First-principles data

- NiCo2Y3 (space group P4/mmm): r2SCAN+rVV10 volume 19.1 Å³ per atom
- Sr8N4O (space group F-43m): r2SCAN volume 25.2 Å³ per atom
- B6P (space group R-3m): MACE-MPA-0 (machine-learned potential) volume 9.0 Å³ per atom
- Sc4CoRh5Sn4 (space group Pm): HSE06 volume 17.7 Å³ per atom